Simulation summary

1. a-InGaZnO₄ (low density, 4.75 g/cc), O atom (bonded to 2 In and 1 Ga; 2.79 Å from the defect) at interstitial H (charge +1; as a hydroxyl; nearest metals Ga at 2.4 Å, Ga at 2.6 Å, Zn at 2.7 Å, Zn at 2.9 Å and In at 3.2 Å): HSE06 on r2SCAN geometries (remark: such values missed their lab check; a learned potential made the glass) ¹⁷O quadrupolar coupling constant C_Q 5.40 MHz